Computed values

Compound  Space group  Case  Method  Remark  Formation energy per atom [eV atom⁻¹]  expt.
SnPb₇Pt₂  Cm  -  DFT-PBEsol  -  -0.15  -
LaPt2GeAs  Pmm2  -  DFT-PBEsol  -  -0.97  -
barium acetylide  C2/c  -  WC  -  0.12  BaC2 (I4/mmm): formation enthalpy -74.9 kJ/mol, or -0.259 eV/atom (298.15 K)
Al₉WTa₂  Fmmm  -  DFT-PBEsol  -  -0.23  -
InAuO₂  P4/mmm  -  vdW-DF2  doubtful: it includes the strain energy of another functional's geometry  -0.34  -
InGaAsN  I212121  -  PET-OMat-S (machine-learned potential)  -  -0.10  -
ordered ZrSe₀.₅Te₁.₅  P3̄m1  P3̄m1-ordered, unlike-pair fraction 20%  PBE+D3(BJ)  -  -0.87  -
Si₃P₄  P31c  -  PBE+D3  doubtful: it includes the strain energy of another functional's geometry  -0.03  -
NiFe₃As₄  Pm  -  DFT (LDA)  -  -0.29  -
W6GaAl  Pm-3  -  PET-OMat-S (machine-learned potential)  -  0.05  -
Hf₂FeAgF₁₁  C2/m  -  PBE+U  -  -3.49  -
BaSrHf2O6  P4/mmm  -  DFT-r2SCAN  -  -3.63  -